Calculations on copper germanide (Cu7Ge) in P-6m2, hexagonal with r2SCAN yield an enthalpy of formation of 0.00 eV/atom.
Calculations on lanthanum copper sulfide (LaCu3S3) in Pnma, orthorhombic with HSE06+D3 yield a calculated band gap of 1.89 eV.
With HSE06, we obtain for MgPH in Pnma, orthorhombic a calculated band gap of 2.81 eV.
With r2SCAN, we obtain for rubidium hafnium zirconium nitride (RbHf2Zr3N6) in P-3m1, trigonal a magnetic moment of 0.00 μB/atom.
Calculations on chromium tungsten oxide (CrW2O9) in P-1, triclinic with r²SCAN+rVV10 yield a calculated density of 5.97 g/cm3, an energy relative to competing phases of 32 meV atom⁻¹ and a cohesive energy (E_coh) of 5.94 eV/atom.
With r2SCAN, we obtain for NbGeB in Cmcm, orthorhombic an enthalpy of formation of -0.44 eV/atom.
With r2SCAN, we obtain for the (10-11) facet of CrLaTeO6 in P-31c, trigonal (remark: may be polar) a surface formation energy of 1.32 J/m2.
Calculations on M-fergusonite NbTmO4 with r2SCAN yield an enthalpy of formation of -3.50 eV/atom.